DFT results

compound & symmetry & theory & modulus of elasticity in shear [GPa] & Young's modulus [GPa] \\
\hline
CaPdO$_2$ & P4/mmm & r²SCAN+rVV10 & 60 & 156 \\
Ti$_2$GeN & P6$_3$/mmc & r2SCAN meta-GGA & 95 & 242 \\
ScBe$_2$B & Cmcm & r2SCAN meta-GGA & 116 & 269 \\
Hf2V2O9 & C2/m & r²SCAN+U & 52 & 136 \\
BaOs$_4$Si$_4$ & I4/m & r2SCAN meta-GGA & 76 & 200 \\
ZnInGa$_3$ON$_4$ & R3m & r²SCAN+rVV10 & 72 & 191 \\
Ga$_2$SnSe$_3$ & P3m1 & r2SCAN meta-GGA & 11 & 28 \\
GdAlTeO$_6$ & P$\bar{3}$1c & r2SCAN meta-GGA & 81 & 208 \\